First-principles data

YZr (space group Cmcm, No. 63); r²SCAN; absorption cross section per particle volume (C_abs/V) for a small sphere immersed in water, 400 to 700 nm 14 μm²/μm³; absorption cross section per particle volume (C_abs/V) for a small sphere immersed in water, 700 to 1350 nm 4.0 μm²/μm³
ordered Mg0.5Zn1.5Pd (space group C2/m, No. 12); r²SCAN; absorption cross section per particle volume (C_abs/V) for a small sphere immersed in water, 400 to 700 nm 23 μm²/μm³; absorption cross section per particle volume (C_abs/V) for a small sphere immersed in water, 700 to 1350 nm 2.9 μm²/μm³
CrFe2Pt (space group I4/mmm); r²SCAN; absorption cross section per particle volume (C_abs/V) for a small sphere immersed in water, 400 to 700 nm 9.6 μm²/μm³; absorption cross section per particle volume (C_abs/V) for a small sphere immersed in water, 700 to 1350 nm 4.0 μm²/μm³
Fe2O4Tm (space group C2/m, No. 12); r2SCAN+U; absorption cross section per particle volume (C_abs/V) for a small sphere immersed in water, 400 to 700 nm 3.4 μm²/μm³; absorption cross section per particle volume (C_abs/V) for a small sphere immersed in water, 700 to 1350 nm 9.1 μm²/μm³
ZrMo2Al4 (space group I4/mmm); r²SCAN; absorption cross section per particle volume (C_abs/V) for a small sphere immersed in water, 400 to 700 nm 17 μm²/μm³; absorption cross section per particle volume (C_abs/V) for a small sphere immersed in water, 700 to 1350 nm 5.0 μm²/μm³
CHfSnTi (space group P-6m2, No. 187); r²SCAN; absorption cross section per particle volume (C_abs/V) for a small sphere immersed in water, 400 to 700 nm 13 μm²/μm³; absorption cross section per particle volume (C_abs/V) for a small sphere immersed in water, 700 to 1350 nm 6.9 μm²/μm³
Pd9AgBi2 (space group P4/mmm); r²SCAN; absorption cross section per particle volume (C_abs/V) for a small sphere immersed in water, 400 to 700 nm 14 μm²/μm³; absorption cross section per particle volume (C_abs/V) for a small sphere immersed in water, 700 to 1350 nm 3.0 μm²/μm³
B2NbW (space group Amm2, No. 38); r²SCAN; absorption cross section per particle volume (C_abs/V) for a small sphere immersed in water, 400 to 700 nm 15 μm²/μm³; absorption cross section per particle volume (C_abs/V) for a small sphere immersed in water, 700 to 1350 nm 4.8 μm²/μm³